formula, space group, case, method, remark, result
substitutional titanium on the molybdenum sublattice of a suspended 2H-MoS2 monolayer at 2% compressive biaxial strain, -, -, hybrid DFT (HSE06), "such sites, shapes and spins missed their lab check", Ti–S bond length to the nearest neighbor (q = +1) 2.39 angstrom; Bader charge on Ti (q = +1) 1.71 e; Ti–S bond length to the nearest neighbor (q = 0) 2.37 angstrom; Bader charge on Ti (q = 0) 1.70 e; net spin magnetic moment (q = -1) 1 μB; Ti–S bond length to the nearest neighbor (q = -1) 2.35 angstrom
initial complex of PtH3F3 with AlH3 on the gas-phase ligand-exchange pathway to PtH4F2 + AlH2F, -, spin triplet, ωB97X-D3(BJ), -, r_Pt–F (bond cleaved in the reaction) 2.29 angstrom; MBO of the Pt–F bond that breaks in the reaction 0.14; r_Al–H (bond cleaved in the reaction) 1.80 angstrom; MBO of the Al–H bond that breaks in the reaction 0.51; Pt–H separation for the bond created by the reaction 4.31 angstrom; Mayer bond order (MBO) of the Pt–H bond created during the reaction 0.00
non-crystalline Ga-Zn oxide of metal composition Ga:Zn = 2:1, -, "O atom (bonded to 1 Ga and 2 Zn; to 1 Ga and 3 Zn without the defect; 3.46 Å from the defect) at interstitial H (charge -1; as H on metal; nearest metals Ga at 1.5 Å, Zn at 2.2 Å, Ga at 2.7 Å, Ga at 3.2 Å and Zn at 3.7 Å)", LAK on r2SCAN geometries, such values missed their lab check; a learned potential made the glass; usually not the lowest form at this charge, nuclear quadrupole coupling constant C_Q of ¹⁷O 4.06 MHz
monoclinic hafnia, -, "Sn on the Hf site next to In on the Hf site, charge 0, spin 1/2, about C1 symmetry, nucleus: O with 3 Hf at 2.04 to 2.19 Å, 2.68 Å from the atom with the most spin", hybrid DFT (HSE06), "a lower, rearranged state exists", oxygen-17 hyperfine interaction tensor eigenvalue closest to zero -1.11 MHz; intermediate-magnitude principal value of the ¹⁷O hyperfine tensor -1.58 MHz; ¹⁷O HFC principal value A_ii (greatest in magnitude) -33.3 MHz; core-polarization contribution to the ¹⁷O isotropic hyperfine coupling constant 8.91 MHz
O diffusion along the Σ7 (321)[-111] symmetric tilt grain boundary in bcc Mo, -, -, DFT (r2SCAN), this method missed its lab check, E(substitutional O) − E(most stable O state there) 1.24 eV; energy of the O interstitial relative to the lowest-energy O configuration there 0.00 eV
zincblende indium(III) phosphide, -, "Si on the In site next to Cd on the In site, charge 0, Cs symmetry, local vibrational mode: the highest of 8 found about its light atoms, mainly a stretch of P-Si", DFT (r2SCAN), further local modes may be missing, harmonic vibrational frequency shift on substituting ³⁰Si for the defect's ²⁸Si -8.6 cm⁻¹
C-type yttria, -, "Al on the Y site next to Al on the Y site, charge 0, C1 symmetry, atom: the defect's Al with the longer distance to its nearest O, with 5 O as neighbours", DFT (r2SCAN), the structure may be metastable in r2SCAN, "ω_E (stiffest axis, all other atoms clamped) 435 cm⁻¹; middle principal Einstein frequency of the atom with the rest of the lattice held fixed 399 cm⁻¹; single-atom vibrational frequency in the softest direction with all other atoms frozen 311 cm⁻¹"
"substitutionally doped 2H-WSe2 (P63/mmc, F on Se, site fraction 6.25%, N_F = 2.0×10²¹ cm⁻³)", -, "layered bulk, q = 0 dopants in a periodic supercell, cell fixed at the host r2SCAN+rVV10 lattice, dopant site m, spin-orbit coupling not included", HSE06 on r2SCAN+rVV10 geometries, "not checked against measurements; another form is close in energy, and other methods may prefer it", "shift of the valence band maximum on doping, referenced to the host atomic cores -0.040 eV; spectral weight retained by the valence band edge 95 %; fluorine character of the valence band edge 0.5 %; valence band edge spin splitting (minority minus majority) 0.053 eV; doping-induced conduction band edge shift (aligned at the host cores) 0.030 eV; spectral weight retained by the conduction band edge 66 %"
decomposition of SiClI2* into SiI2* and Cl* over Ni/Si-terminated NiSi(010) (lattice constants ordered b < a < c), -, -, harmonic transition-state theory on r2SCAN+rVV10//rev-vdW-DF2, the same calculation in rev-vdW-DF2 missed its lab check on barriers, "log10 k_fwd (s⁻¹) at 200 °C 7.5; log10 k_fwd (s⁻¹) at 300 °C 8.4; log10 k_fwd (s⁻¹) at 400 °C 9.1; log10 of the reverse rate constant in s⁻¹ at 300 °C, per site at unit coverages -0.2"
β-Ga2O3, C2/m, "Ca on Ga's site next to Ge on Ga's site, charge +1, spin 1/2, on the Ga site with 4 O at a mean 1.84 Å and the Ga site with 6 O at a mean 2.00 Å, about C1 symmetry, nucleus: Ga with 6 O at 1.93 to 2.07 Å, 2.07 Å from the atom with the most spin", PBEsol on HSE06 geometries, the isotropic part lacks core polarization, A_iso(⁶⁹Ga) -37.6 MHz; ⁶⁹Ga anisotropic hyperfine parameter b (A∥ = a + 2b) -0.30 MHz
"Si–Si bond breaking in SiH3–SiH3 by the F⁻ ion in aqueous medium, a molecular cluster model of silicon", -, "plus 6 explicit H2O, etchant conc. 1 M, proceeding associatively", B3LYP-D4/C-PCM, "this method missed its lab check; rough, as its top isn't a saddle", "Gibbs free energy rise ΔG (25 °C, between the two barrier-defining points of ωB97M-V) 105.3 kJ mol⁻¹"
Ru (ruthenium metal), No. 194, "Mn solute atom at the (0001) surface, (01-19) vicinal, no reconstruction, terraces averaging 10.5 Å in width separated by alternating A- and B-type steps, for the close-packed A-step with a square microfacet, coverage of one Mn per 8.1 Å of step, Mn adatom in a threefold hcp hollow of the terrace", r2SCAN+rVV10 on rescaled PBEsol geometries, this functional magnetizes the slab, magnetic moment on the Mn atom 4.1 μB
additional S atom in a-MoN, -, "in one cell, at the most stable site, with nearby atoms Mo 2.39, Mo 2.44, Mo 2.52, Mo 2.54, Mo 2.60, N 2.73, Mo 2.77, Mo 2.90 Å away", DFT (r2SCAN), "a most stable site has a host atom moved to another place, and a lower one may have been missed; a learned potential made the glass", atoms-in-molecules (AIM) net charge on the S atom -1.01 e; approximate partial molar volume of sulfur (per atom) 9.2 Å^3; maximum atomic displacement in the host (occurring for N) 3.11 angstrom
unmodified RuAl (110) surface, -, "ordered monolayer of the amine C12H27N (R-NH2 → RNH2*, R = dodecyl), molecules packed at 3.19 per nm², 2 to a cell", BEEF-vdW on rev-vdW-DF2 geometries, this kind of calculation missed its lab check; r2SCAN+rVV10's magnetism here may be an artefact; such changes were mostly too negative, work function shift relative to the uncoated surface -2.27 eV
low quartz (silicon dioxide), -, "O monovacancy next to Mg on the Si site, μ_tot(q = +1) = 1 μB, μ_tot(q = 0) = 0 μB", DFT (r2SCAN), such values missed their lab check, emission linewidth at 0 K for electron capture by the +1 charge state 0.56 eV
carbon on the oxygen site near the interface of a-HfO2 on a-In3GaZn2O8, -, "in the amorphous In3GaZn2O8, 2.5 Å away from interface 1", TASK, one site in one model; shallow levels aren't counted; includes a wider rearrangement of the stack; its depth differs with its charge, lowest-formation-energy charge state with the Fermi level at the valence band edge of amorphous In3GaZn2O8 6 e; stable charge state with the Fermi level at the conduction band minimum of a-In3GaZn2O8 -2 e